Simulation summary

According to GGA-PBEsol, the (01-18) surface of Co3Cu5 (R-3m) has a work function of 5.02 eV.
At the r²SCAN level, Au4Si (gold silicide) (I-42m) (spin-unpolarized) shows a volume per atom of 18.0 Å^3/atom.
According to r²SCAN, intermetallic Fe3IrCd (Pmma) has a formation energy from the elements of -0.05 eV per atom.
According to r²SCAN, Zr2IrSn (Fm-3m) has a volume per atom of 20.0 Å^3/atom.
At the r²SCAN level, intermetallic Fe3RuAl4 (I4/mmm) shows a magnetic moment per atom of 0.24 μ_B/atom.
According to r²SCAN, ZrReB3 (zirconium rhenium boride) (Cmcm) has a volume per atom of 10.1 Å^3/atom.
According to r2SCAN+rVV10, Pb3ZrO5 (lead zirconium oxide) (P21/m) has a volume per atom of 17.5 Å^3/atom.
At the r2SCAN+rVV10 level, CuMoTe2S6 (P-1) shows a formation energy from the elements of -0.30 eV per atom.
At the r2SCAN+rVV10 level, LaTiSbS6 (P-1) shows a volume per atom of 23.7 Å^3/atom.
According to r2SCAN+U, Cu3O2(O2) (P-1) has a volume per atom of 10.1 Å^3/atom.
At the r²SCAN level, AgAl3O5 (P-6m2) shows a theoretical density of 5.10 g cm⁻³, an energy relative to the most stable decomposition products of 120 meV per atom and a cohesive energy Ec of 5.78 eV per atom.
According to r2SCAN+rVV10, CuAl2SiTe6 (I-4) has a volume per atom of 29.6 Å^3/atom.
According to HSE06, Sr3Er2Ru12O36 (strontium erbium ruthenium oxide) (R-3m) (remark: 4f levels left out) has a calculated band-gap energy of 2.21 eV.
According to r2SCAN+U, LaCu3AlTc3O12 (P2/c) has a largest atomic magnetic moment of 1.54 μ_B, a magnetic polarization J of 0.00 T and an energy advantage of parallel spin alignment over the best alternative arrangement of -174 meV per magnetic atom.
At the r2SCAN+U level, molybdenum(V) oxide (Pc) (remark: not an altermagnet) shows a current spin polarization along the optimal direction of 0.00 %, a largest altermagnetic band splitting of 0.00 eV and a mean altermagnetic band splitting of 0.000 eV.
According to HSE06 with spin-orbit coupling, BaIn2BiSb (barium indium bismuth antimonide) (R-3m) has a k-space distance between the Weyl points nearest EF (HSE06) of 0.00 Å⁻¹ and a log10 of the conduction electron concentration in cm⁻³ at 300 K (HSE06) of 16.7.